Calculated properties

r²SCAN+SOC gives cubic RuSr$_2$H$_6$(111) surface (Fm$\bar{3}$m, No. 225) (13.0 Å thick film) a CBM depth below vacuum of 0.83 eV.

PBEsol predicts that thortveitite-type manganese pyroarsenate(110) surface (15.7 Å thick film) (remark: not the ground state) has a CBM depth below vacuum of 4.69 eV.